HSE06 run on 2H-WSe2 in P63/mmc, Nb on W's site next to interstitial H, 2H polytype, at the measured lattice, charge 0, C2v symmetry finished: average H–W bond length over 2 bonds to the defect H = 1.892 Å